Computed values

[r2SCAN+U] KV(CO3)(PO4) in No. 4: other spins edge below the valence band top = 0.74 eV, other spins edge above the conduction band bottom = 0.82 eV
[r²SCAN] YCuSn in Pnma: states at the Fermi level = 0.30 per eV per atom